When the neutral Rh vacancy (V_Rh) in YZnRhGe₂ (space group #119) (25-atom cell, from the pure elements) is calculated with MACE-MPA-0 (machine-learned potential), the formation energy is 1.39 eV.

When BaAu₁₁Zn (space group #2) is calculated with HSE06, the density of states within about 0.4 eV of the Fermi level is 0.240 states/eV per atom.

When the (110) surface of HfNH (space group F-43m) (7.0 Å film) is calculated with sX-LDA, the ionization energy is 5.05 eV.

We ran HSE06 on P substituting for N (next to 3 Sc and 3 Ti) in Sc2Ti2N3 (space group P-1) (1 in 15) and found that its density of states within about 0.4 eV of the Fermi level is 0.295 states/eV per atom.

We ran r2SCAN+D3(BJ)-ATM on Se substituting for O (site 8 of 8) in MgZn3W4O16 (space group P2) (1 in 32) and found that its substitution energy is 4.87 eV.

When Mg substituting for Ta in TaS2 (space group R-3m) (1 in 8) is calculated with rVV10, the substitution energy is 0.11 eV.

We ran PBEsol on the (110) surface plane of SrV₃O₈ (space group #12) (9.3 Å film) and found that its electron affinity is 4.62 eV.

When Cs₂LiTlCl₆ (space group #225) is calculated with HSE06, the computed widest gap near the Fermi level is 3.424 eV and the computed gap between filled and empty levels is 2.860 eV.

We ran rVV10 on Cl replacing S (Cl_S) (site 1 of 4) in Hf₃Zr₂S₈Te₂ (space group #164) (1 in 32) and found that its density of states within about 0.4 eV of the Fermi level is 0.270 states/eV per atom.

When SnPbSeTe (space group #5) is calculated with LDA (remark: doubtful: it includes the strain energy of another functional's geometry), the formation energy is -0.33 eV/atom.

When CsRb3Cd2Sn2Te8 (space group P222) is calculated with LDA, the mean electron effective mass is 0.35 m_e.

We ran r2SCAN+SOC on the (11-20) surface of SnSi3C (space group R3m) (7.4 Å film) and found that its density of states within about 0.2 eV of the Fermi level is 0.202 states/eV per atom.

We ran r2SCAN on a neutral Pt vacancy (site 3 of 3) in La2Pt4AlSi3 (space group C222) (30-atom cell) and found that its mean outward shift of the defect site's first shell of neighbours is 0.026 Å and its largest shift of a host atom is 0.197 Å.

When SrY₂F₈ (space group #12) is calculated with PBEsol, the median energy of the optical transitions is 12.04 eV and the hole mass (harmonic mean over directions) is 3.847 m_e.

When Sc₄Ru₂PdGa (space group #166) is calculated with PBEsol (remark: without LO-TO splitting), the highest zone-center phonon frequency is 261 cm-1.

We ran r2SCAN+SOC on the (111) surface plane of ScRh₃ (space group #221) (4.5 Å film) and found that its work function is 4.45 eV.